Simulation summary

HZO (HfZrO4) (Pc, monoclinic), gallium-on-hafnium substitution complexed with an oxygen vacancy defect, O position, neighbour shell 2 Hf + 1 Zr averaging 2.11 Å, spin moment 1 μB at q = +2, 0 μB at q = +1 | r2SCAN (remark: one charge would lose its carrier to a band; such energies were too low in their lab check) | vertical emission energy if radiative (electron capture at charge +2) 3.45 eV
wurtzite ZnO (P63mc), In on Zn's site next to a vacancy of O, net spin 1 μB at charge +2 and 0 μB at charge +1 | r2SCAN (remark: one charge is never the lowest (negative U); the pair isn't bound at some charges; one charge would lose its carrier to a band; such energies were too low in their lab check) | vertical emission energy if radiative (electron capture at charge +2) 0.75 eV | vertical photoionization energy (hole release from charge +2) 0.50 eV
monoclinic hafnium dioxide (P21/c, monoclinic), tin-on-hafnium substitution complexed with hydrogen at an interstitial site, net spin moment: 1 μB for charge 0, 0 μB for charge -1, metastable defect configuration for charge 0 | DD-r2SCAN (remark: one charge is never the lowest (negative U); it has rearranged away from the named sites; the host also self-traps holes; such values missed their lab check) | vertical emission energy if radiative (hole capture at charge -1) 1.43 eV | vertical photoionization energy (hole release from charge 0) 5.12 eV
C-type yttrium(III) oxide, yttrium vacancy defect, on Y bonded to 6 O at 2.28 Å on average, magnetization 3 μB per cell at charge +2 and 2 μB per cell at charge +1 | HISS (remark: the spin is unsure; such values missed their lab check) | vertical emission energy if radiative (electron capture at charge +2) 3.67 eV